Computed values

Formula  Symmetry  System  Method  Remark  Result
ordered Cd0.2Hg0.8Se0.4Te0.6  I-4m2  -  Stillinger-Weber (force field)  -  lowest optical phonon at the zone centre (negative if imaginary) 31.93 cm⁻¹
Ag2ZnGeS4  Pc  on the lattice of Ag2ZnSiS4  r2SCAN  -  lowest optical phonon at the zone centre (negative if imaginary) 31.40 cm⁻¹; mean electronic relative permittivity 6.368; long-wavelength refractive index (mean over directions) 2.524
B2 TiCo  -  (110)-plane biaxial strain: +1%  PET-OMat-S (machine-learned potential)  -  lowest optical phonon at the zone centre (negative if imaginary) 209.1 cm⁻¹
ZnInGaSnN4  Pm  -  r2SCAN  -  lowest optical phonon at the zone centre (negative if imaginary) 100.7 cm⁻¹
La2CCl2  P-3m1  in the unit cell of Gd2CCl2  r2SCAN+D3(BJ)  -  lowest optical phonon at the zone centre (negative if imaginary) -230.2 cm⁻¹
Heusler Co2FeSi  -  -  LDA  -  lowest optical phonon at the zone centre (negative if imaginary) 196.9 cm⁻¹
scheelite-type BaWO4  -  -  HSE06  -  lowest optical phonon at the zone centre (negative if imaginary) 64.63 cm⁻¹
Ti2GeSi2  Immm  -  HSE06  -  lowest optical phonon at the zone centre (negative if imaginary) 64.23 cm⁻¹
Sr3Au2Mg2P4  P-3m1  -  PBEsol  -  lowest optical phonon at the zone centre (negative if imaginary) 47.01 cm⁻¹
ordered Hg0.2Zn0.8Se0.4Te0.6  R3m  -  HSE06  -  lowest optical phonon at the zone centre (negative if imaginary) 24.51 cm⁻¹
AgSnGaF6  P312  -2% biaxial strain in the (11-20) plane  PBEsol  -  lowest optical phonon at the zone centre (negative if imaginary) -35.00 cm⁻¹; mean electronic relative permittivity 3.174; long-wavelength refractive index (mean over directions) 1.782
ordered CdS0.6Se0.4  I-4m2  +1% [001] uniaxial strain  PBEsol  -  lowest optical phonon at the zone centre (negative if imaginary) 35.36 cm⁻¹
TaCo3  Pmmn  -  PBEsol  -  lowest optical phonon at the zone centre (negative if imaginary) 106.6 cm⁻¹
W4Pd  Fmmm  -  PET-OMat-S (machine-learned potential)  -  lowest optical phonon at the zone centre (negative if imaginary) -60.68 cm⁻¹
Hf2NiGa3  R-3m  -  HSE06  -  lowest optical phonon at the zone centre (negative if imaginary) 90.33 cm⁻¹
NaCdBi  F-43m  -  PBEsol  doubtful  lowest optical phonon at the zone centre (negative if imaginary) 95.03 cm⁻¹
Sc2Al3N5  Imm2  -  PBEsol  -  lowest optical phonon at the zone centre (negative if imaginary) 153.2 cm⁻¹; mean electronic relative permittivity 5.777; long-wavelength refractive index (mean over directions) 2.404
GeBi2Te4  R-3m  under uniaxial strain of -3.6% in the [1-100] direction, other dimensions fixed  GFN1-xTB (tight binding)  -  lowest optical phonon at the zone centre (negative if imaginary) -146.8 cm⁻¹
Y2ZrN3  P-3m1  -  PET-OMAD-S (machine-learned potential)  -  lowest optical phonon at the zone centre (negative if imaginary) 138.0 cm⁻¹
Ga7P6Sb  R3m  -  SevenNet-l3i5 (machine-learned potential)  -  lowest optical phonon at the zone centre (negative if imaginary) 33.94 cm⁻¹
Te  P3_121  +0.5% [0001] uniaxial strain  r2SCAN  -  lowest optical phonon at the zone centre (negative if imaginary) 81.29 cm⁻¹
AuCu4  I4/m  -  r2SCAN  -  lowest optical phonon at the zone centre (negative if imaginary) 117.3 cm⁻¹
WZrS2Se2  P3m1  -  r2SCAN+rVV10  -  lowest optical phonon at the zone centre (negative if imaginary) 21.13 cm⁻¹
Ba2MgS2Br2  I4/mmm  -  r2SCAN  -  lowest optical phonon at the zone centre (negative if imaginary) 53.37 cm⁻¹; mean lattice thermal conductivity at 300 K 1.244 W/(m K); lattice thermal conductivity across the c axis at 300 K 1.532 W/(m K); lattice thermal conductivity along the c axis at 300 K 0.669 W/(m K); mean lattice thermal conductivity at 300 K with a single isotope of each element 1.257 W/(m K)
AlGaSnI6  R3  +0.5% [1-100] uniaxial strain  PET-OMat-S+D3(BJ) (machine-learned potential)  -  lowest optical phonon at the zone centre (negative if imaginary) 23.29 cm⁻¹
ordered Mo0.5W0.5SeTe  P-6m2  -  r2SCAN+rVV10  -  lowest optical phonon at the zone centre (negative if imaginary) 22.49 cm⁻¹
ordered LiSrP0.5As0.5  P-6m2  -  PBEsol  -  lowest optical phonon at the zone centre (negative if imaginary) 92.52 cm⁻¹; mean electronic relative permittivity 8.693; long-wavelength refractive index (mean over directions) 2.949
KCu2VO4  I-42m  -  HSE06  -  lowest optical phonon at the zone centre (negative if imaginary) 29.07 cm⁻¹
ordered Zr0.75Ti0.25O2  P-43m  +1.6% (001) biaxial strain, out-of-plane dimension fixed  r2SCAN  -  lowest optical phonon at the zone centre (negative if imaginary) 114.0 cm⁻¹; mean electronic relative permittivity 5.331; long-wavelength refractive index (mean over directions) 2.309; birefringence (extraordinary less ordinary index) 0.006
CaCo2SiSb  I4mm  (001)-plane biaxial strain: -2.4%  MACE-MPA-0 (machine-learned potential)  -  lowest optical phonon at the zone centre (negative if imaginary) 138.9 cm⁻¹
ordered Si0.5Ge0.125Sn0.375  Pmm2  (010)-plane biaxial strain: +1.6%  MACE-MPA-0 (machine-learned potential)  -  lowest optical phonon at the zone centre (negative if imaginary) 63.80 cm⁻¹
CsRbK2ZnP2  R3m  -  HSE06  -  lowest optical phonon at the zone centre (negative if imaginary) 37.36 cm⁻¹